Q: What does PET-OMat-S (machine-learned potential) give for Mn$_{2}$RuSi (F-43m)?
A: The V/N is 12.0 Å^3/atom.